According to DFT-PBEsol, the half-Heusler SnAuY(110) surface (No. 216) (thickness t = 4.7 Å) has an ionisation energy of 3.91 eV. At the PBEsol+D3(BJ) level, the Cs2HF(11-20) surface (No. 166) (thickness t = 6.6 Å) shows an EA of 0.78 eV. According to HSE06@PBE, GeSi2N4 (No. 11) has a calculated E_g^dir of 5.597 eV. At the DFT-PBE level, Cd incorporated on the Ga sublattice in GaAgTe2 (No. 122) (1 out of 8) (remark: doubtful: it includes the strain energy of another functional's geometry) shows a ΔE_sub of 0.40 eV.